According to r2SCAN+rVV10, monoclinic C₃H₃KO₃ in P2₁/c has an average QTAIM charge of K of 0.88 e, an average QTAIM charge of H of 0.07 e, an average QTAIM charge of C of 0.90 e and an average QTAIM charge of O of -1.26 e.

At the DFT (r2SCAN) level, orthorhombic GaLa₆Zn₅ in Cmmm shows an average QTAIM charge of La of 1.13 e, an average QTAIM charge of Zn of -1.08 e and an average QTAIM charge of Ga of -1.39 e.

According to r2SCAN+U, monoclinic Li₃Ni₂O₆Ru in C2/m has an average QTAIM charge of Li of 0.91 e, an average QTAIM charge of Ni of 1.29 e, an average QTAIM charge of Ru of 2.07 e and an average QTAIM charge of O of -1.23 e.

At the DFT (r2SCAN) level, Li3PrBi2 in P-3m1 shows an average QTAIM charge of Li of 0.86 e, an average QTAIM charge of Pr of 1.56 e and an average QTAIM charge of Bi of -2.07 e.

According to DFT (r2SCAN), trigonal Mo₃Nb₄V₂ in P3̄m1 has an average QTAIM charge of Nb of 0.31 e, an average QTAIM charge of V of 0.40 e and an average QTAIM charge of Mo of -0.68 e.

According to r2SCAN+U, monoclinic F₄MnZn in C2/c has an average QTAIM charge of Zn of 1.52 e, an average QTAIM charge of Mn of 1.68 e and an average QTAIM charge of F of -0.80 e.

At the r2SCAN+rVV10 level, trigonal Cl₆Cs₂NaRu in P3̄m1 shows an average QTAIM charge of Cs of 0.88 e, an average QTAIM charge of Na of 0.87 e, an average QTAIM charge of Ru of 1.19 e and an average QTAIM charge of Cl of -0.64 e.

According to DFT (r2SCAN), tetragonal AgCa₃In₁₂ in P4/mmm has an average QTAIM charge of Ca of 1.30 e, an average QTAIM charge of Ag of -0.24 e and an average QTAIM charge of In of -0.31 e.

At the r2SCAN+rVV10 level, orthorhombic La₂Mn₂Se₅ in Ima2 shows an average QTAIM charge of La of 1.86 e, an average QTAIM charge of Mn of 1.12 e and an average QTAIM charge of Se of -1.19 e.

According to DFT (r2SCAN), monoclinic Ga₂Ru₃Sc₂ in C2/m has an average QTAIM charge of Sc of 1.53 e, an average QTAIM charge of Ru of -1.06 e and an average QTAIM charge of Ga of 0.05 e.

At the DFT (r2SCAN) level, monoclinic Ag₃Ba₅Sr in C2/m shows an average QTAIM charge of Ba of 0.81 e, an average QTAIM charge of Sr of 1.03 e and an average QTAIM charge of Ag of -1.69 e.

According to r2SCAN+rVV10, monoclinic Ba₂GeP₂ in P2₁/c has an average QTAIM charge of Ba of 1.33 e, an average QTAIM charge of Ge of 0.04 e and an average QTAIM charge of P of -1.34 e.

At the DFT (r2SCAN) level, Li3Nd2(BO3)3 in P21/c shows an average QTAIM charge of Li of 0.90 e, an average QTAIM charge of Nd of 2.29 e, an average QTAIM charge of B of 2.40 e and an average QTAIM charge of O of -1.61 e.

At the DFT (r2SCAN) level, monoclinic PSe₂Y₄Zn in P2/m shows an average QTAIM charge of Y of 1.72 e, an average QTAIM charge of Zn of -1.78 e, an average QTAIM charge of P of -2.03 e and an average QTAIM charge of Se of -1.52 e.

According to DFT (r2SCAN), orthorhombic La₂NiPtSi₄ in Amm2 has an average QTAIM charge of La of 1.49 e, an average QTAIM charge of Ni of -0.31 e, an average QTAIM charge of Pt of -1.63 e and an average QTAIM charge of Si of -0.26 e.

At the r2SCAN+rVV10 level, triclinic C₁₀H₂₀O₇ in P1̄ shows an average QTAIM charge of C of 0.29 e, an average QTAIM charge of H of 0.27 e and an average QTAIM charge of O of -1.20 e.